Calculated properties

At the TASK level, O vacancy with added N near the amorphous HfO₂/amorphous SiO₂ interface (model 2) (in the amorphous HfO₂, 1.0 Å away from interface 1) (remark: one site in one model; a metastable level in HSE06; includes a wider rearrangement of the stack; the same calculation in HSE06 missed its lab check) shows a +3/+2 CTL referenced to the VBM of amorphous HfO₂ of 1.45 eV.
According to HISS, oxygen vacancy near the a-HfO₂/a-Al₂O₃ interface (interface 1, depth 5.5 Å into a-HfO₂, 3 hafnium neighbors) (remark: one site in one model; a metastable level in HSE06; not converged with the cell's size; the same calculation in HSE06 missed its lab check) has a +1/0 CTL referenced to the VBM of amorphous HfO₂ of 4.82 eV.